InSb5Te9 [Cm], 2D form, thickness of 2 layers by r2SCAN+D3(BJ) (remark: doubtful) -> ionization potential 5.0 eV
MnZrO3 [R3c] by optB88-vdW -> max. atomic spin moment ms 4.418 μB
ZrNi2Si2 [I4/mmm], gold on the nickel site (Au_Ni), 1 out of 10 by r2SCAN+rVV10 -> substitution energy E_sub 1.5 eV
HgZn2S2Se [R3m], neutral antisite zinc on the mercury sublattice (Zn_Hg), 24 atoms per supercell, pure elements as reference by vdW-DF-C09 (remark: doubtful: it includes the strain energy of another functional's geometry) -> formation enthalpy -1.1 eV
Li2SrAsH (100) [Cmcm], 8.4 Å thick layer by PBEsol -> ionization potential 3.8 eV
Hf3ZrS8 [R-3m], 2D form, 1L by PET-OMAD-S+D3(BJ) (machine-learned potential) -> cleavage energy Ecl 0.6 J m-2
TiMo8 (100) [C2/m], 6.0 Å thick layer by HSE06 -> work function φ 4.0 eV
L12 TaRh3 [Pm-3m], Ag substituting for Ta, 1 in 8 by OFR2 (remark: doubtful: it includes the strain energy of another functional's geometry) -> substitution energy E_sub 3.5 eV
MgCdHgTe3 [P-4m2], neutral Mg-on-Hg antisite (site 2 of 2), 24-atom cell by r²SCAN -> mean outward displacement of first-shell atoms from the defect site -0.045 Å, largest displacement of a host atom 0.046 Å
Sr2CaMg3, thin film exposing the (110) face, ≈9-Å-thick layer with the outermost Ca substituted by Y, indices in the ordered crystal's lattice basis by r²SCAN -> calculated band-gap energy 0.0 eV
BeZn3Se4 (100) [I-42m], 13.8 Å thick layer by TASK -> ionization potential 6.3 eV
Ge2Si9C [Cm], neutral silicon-site vacancy (V_Si) (site 2 of 5), 48 atoms per supercell, pure elements as reference by PET-OMAD-S (machine-learned potential) -> formation enthalpy 2.0 eV
MgCdZnS3 [P6_3mc] by PBEsol -> electron band mass 0.17 m_0
La5Pd2Au [I4/mcm], neutral antisite gold on the lanthanum sublattice (Au_La) (14-fold site), calculated in a cell of 32 atoms by HSE06 -> density of states N(E) averaged over approximately EF ± 0.4 eV 0.899 states/eV per atom
vanadium(IV) selenide (VSe2), neutral vanadium-site vacancy (v_V) in a sheet, calculated in a cell of 36 atoms by PBEsol (remark: doubtful: the moment doesn't fit the electron count, so bands are partly filled on this k-mesh) -> calculated energy of the lowest unoccupied state relative to the highest occupied state 0.000 eV
chalcopyrite ZnGeP2 [I-42d] by rSCAN (remark: doubtful: it includes the strain energy of another functional's geometry) -> ΔEf -0.3 eV per atom [experimental value: formation enthalpy -96.7 kJ/mol]